the gas-phase reaction MoO2 → MoO + O; ωB97M-V//PBE0-D3(BJ) (remark: not checked against measurements); 298 K enthalpy of reaction 614.0 kJ mol⁻¹
amorphous SiO2 surface with 4.1 OH nm⁻², etch step (*O)3Si(OH) + HF(g) + H2O(g) → (*O)2SiF(OH) + *OH + H2O(g) (HF breaking the Si-O back bond, with H2O as the proton's relay), at a site where one Si atom starts bonded to O at 1.59, O at 1.61, O at 1.64, O at 1.65 Å, 1.45 nm² cell; HSE06-D3(BJ)//r2SCAN+rVV10 (remark: not checked against measurements; one patch of a glass that a learned potential made; one site of one small amorphous model; the surface is metastable, as it has a lower form); joint adsorption energy of both molecules prior to reaction, with negative values for bound states -1.35 eV; ΔE_rxn (separated reactants → separated products) -1.02 eV; energy of reaction at the most favorable site found, from isolated reactants to desorbed products -1.36 eV; reaction energy from the separated reactants to the adsorbed products, before desorption -1.77 eV
Lu-substituted wurtzite Ga0.75Sc0.25N (16.7% cation-site substitution), stress-free, one quasi-random Ga28Sc12Lu8N48 cell, lowest unconstrained path found for polarization reversal in 48 formula units; GGA-PBEsol (remark: not checked against measurements); barrier height for polarization switching 62.3 meV per formula unit
V_O near the a-Al2O3/a-In3GaZn2O8 interface, 2.4 Å into the amorphous In3GaZn2O8 from interface 2, total charge +2, reaction: H in the O vacancy + H on a nearby anion → the vacancy + H2; HISS (remark: one path at one site in one model; not checked against measurements); E_TS − E_IS 1.28 eV; reverse energy barrier 0.48 eV; energy difference between final and initial states, E_f − E_i 0.80 eV
SiH2I2(ads) → SiHI2(ads) + H(ads) on Si-terminated tetragonal WSi2(112); harmonic transition-state theory on optB88-vdW//rev-vdW-DF2 (remark: the same calculation in rev-vdW-DF2 missed its lab check on barriers); base-10 logarithm of the forward reaction rate constant in s⁻¹ at 200 °C 10.7; base-10 logarithm of the forward reaction rate constant in s⁻¹ at 300 °C 11.0; base-10 logarithm of the forward reaction rate constant in s⁻¹ at 400 °C 11.3; log10 of the reverse reaction rate per site in s⁻¹ at unit coverages and 300 °C -0.2; log10 of the reactive sticking probability at 300 °C -0.3
GaN (gallium nitride) (space group No. 186), ordered alloy formed by replacing 1 out of every 2 Ga atoms with In, wurtzite structure, neutral GaInN2 cell of symmetry P3m1, In fills whole (0001) planes, in tension along [0001], other stresses relaxed; r²SCAN; E_strain at tensile strain ε = 15% 221.9 meV per atom; E_strain at tensile strain ε = 16.2% 252.0 meV per atom; E_strain at tensile strain ε = 17.5% 281.2 meV per atom
zinc-blende gallium arsenide (space group No. 216), Pb_{Ga} defect; HSE (remark: spin-orbit coupling matters here, and is left out; this method missed its lab check); transition level ε(+/0) measured from the VBM 1.34 eV; transition level ε(+/0) measured down from the CBM 0.02 eV [observed: GaAs (F-43m): defect level below the conduction band 5.752 meV (for Pb, donor, Ga site), defect level below the conduction band 0.00577 eV (for Pb, donor)]
amorphous phase of In-Ga-Zn-O with 2:1:1 cation stoichiometry, H atom (neighbours Ga at 1.62 Å (which has 3 O), In at 2.02 Å (5 O); nearest O at 2.56 and 2.67 Å) at an O vacancy holding one H (charge +1; as H on metal; the missing O was bonded to 1 In and 2 Ga; nearest metals Ga at 1.8 Å, In at 2.0 Å, Ga at 2.7 Å, Zn at 3.2 Å and In at 3.3 Å); LAK on r2SCAN geometries (remark: such values missed their lab check, which had only other elements; a learned potential made the glass); quadrupolar coupling C_Q(²H) 0.073 MHz; electric-field-gradient (EFG) asymmetry η 0.25
SiPh(OMe)3 adsorbed on TiN(111), with a full layer of O in the places of the next N, coverage 0.68 per nm², intact; r2SCAN+rVV10 (remark: an idealized termination; a bond of the surface opens); shortest adsorbate–surface O–Ti distance 2.16 angstrom; largest Δr(Si–O) upon adsorption 0.036 angstrom; largest Δr(Si–C) upon adsorption -0.031 angstrom; largest Δr(C–O) upon adsorption 0.031 angstrom
beta-gallium oxide, Ba_{Ga} defect, on the 4i site with 4 O neighbours at a mean 1.85 Å; HSE (remark: the host's gap may be too narrow; not checked against measurements); transition level ε(2+/-) measured from the VBM 1.65 eV; transition level ε(2+/-) measured down from the CBM 2.57 eV
gaseous Ga(NEt2)⁺, doublet, cation of: (diethylamido)gallium; ωB97X-D3(BJ); zero-point energy correction 3.721 eV
bare Cu(100), ordered monolayer of the amine C18H39N (R-NH2 → RNH2*, R = octadecyl), 3.94 molecules per nm², 1 per cell; optB88-vdW on rev-vdW-DF2 geometries (remark: this kind of calculation missed its lab check; such changes were mostly too negative; noisy by about 0.05 eV); Φ_coated − Φ_uncoated -2.41 eV